First-principles data

gaseous NiS, name: nickel monosulfide
functional: ωB97X-D3(BJ)
Ni–S separation: 1.987 Å